First-principles data

Compound, Symmetry, Case, Functional, Theoretical band gap Eg [eV]
Zr₆C₃N, C2, -, rVV10, 0.00
CaSn2Te3, P-3m1, -2% biaxial strain in the (0001) plane, PBEsol, 0.50
V₇Mo, P4/mmm, lattice parameters set to Nb₇Mo values, MS0, 0.00
La₃LuCo₄Sn₂, Amm2, external pressure of 3 GPa, PBEsol+DMFT, 0.00
CaMgPd₂Si₂, P3̄m1, uniaxially strained by -0.5% along [112̄0], PBEsol, 0.00
LaTiTaO₆, P3̄1c, -, TASK, 4.41
Ti₄Mo₃, Cm, -, SOGGA, 0.00
NaBaAgHfS₄, I4̄, -, optB88-vdW, 1.96
Sb₂Se₂Te, R3̄m, -, optB88-vdW, 0.22
CdHg₃Zn₃Te₇, R3m, "biaxial ε∥ = +1.2%, (0001) plane", HSE06, 0.75
RbCrTeO6, P312, at 10 GPa, M06-2X, 5.30
V3C, Pnma, -, HISS, 0.00
Ag8Al, C2/m, -, WC, 0.00
Ta5Mn4Ni, P4/mmm, +3% biaxial strain in the (001) plane, r²SCAN+SOC, 0.00
Cd₄Sn₃S₇, Imm2, -, rev-vdW-DF2, 0.00
Mo₃AsP₂, R32, "R32 configuration, 58% heteroatomic pairs", r2SCAN, 0.00